crystal  symmetry  case  theory  result
Cu3As  Pm-3m  (111) surface, slab: large  the study of adsorption in HSE06 (starting from r2SCAN's structures)  DFT-HSE06 adsorption energy of atomic sulfur -0.61 eV
Sb2Si2O7  C2/m, no. 12  -  hybrid DFT (HSE06)  theoretical direct band gap 3.46 eV
Li2BeO2  P21/c  -  DFT (r2SCAN)  atomic volume 8 A^3/atom
Al3(NH)(NH2)N2  P21, no. 4  -  hybrid DFT (HSE06)  theoretical direct band gap 4.87 eV